Calculations on a free-standing (110) film of 8 cation layers cut from polar orthorhombic (Pca21) ZrO2 (polar axis c, at -3% biaxial strain, bare) with r2SCAN+rVV10 (remark: not checked against measurements; it may have no barrier to the lower form; only metastable) yield a layer-resolved ECoN, cation layer 7 from the higher-E_vac surface of 6.6 and a layer-resolved ECoN, cation layer 8 from the higher-E_vac surface of 5.3.

Calculations on a vacuum-separated HfO2 (011) slab containing 8 cation planes and constructed from the non-centrosymmetric orthorhombic structure (space group Pca2_1) (polar axis c, with 2 H2O taken up on each face per 37 Å² cell) with r2SCAN+rVV10 (remark: not checked against measurements) yield an ECoN in cation layer 7 (numbered from the positive face of the polarization) of 6.5 and an ECoN in cation layer 8 (numbered from the positive face of the polarization) of 6.4.

Calculations on a free-standing (101) film of 8 cation layers cut from polar orthorhombic (Pca21) Hf0.5Zr0.5O2 (polar axis c, Hf and Zr in alternate planes, 1×2 cell, with 3 × (OH⁻ added on the positive face and H⁺ added on the negative face) per 74 Å² cell) with r2SCAN+rVV10 (remark: not checked against measurements) yield an ECoN in cation layer 7 (numbered from the positive face of the polarization) of 6.4 and an ECoN in cation layer 8 (numbered from the positive face of the polarization) of 5.1.